Computed values

Task: estimate the DFT (LDA) result for the (11-20) surface of L11 NiCu (R-3m) (6.2 Å film).
Answer: calculated band gap 0.00 eV